At the r²SCANh level, LiS2Y (I4_1/amd) shows a magnetic moment per atom of 0.0 μB/atom.
At the r²SCAN level, Cl6GdNa3 (R-3) (remark: the magnetic order is undecided) shows a magnetic moment per atom of 0.7 μB/atom.
According to GGA-PBE, Li3MgIr2Sb2 (I-42d) has a magnetic moment per atom of 0.0 μB/atom.
According to HSE06+D3, ZrOSe (P-3m1) has a magnetic moment per atom of 0.0 μB/atom.